First-principles data

r²SCAN gives CaIrIn₄ (Cmcm) a permittivity at 633 nm (ε1) of -5.6 and a permittivity at 633 nm (ε2) of 19.

r²SCAN predicts that Mg6Rh5Pt (Immm) has a volume of 14.8 Å³ per atom.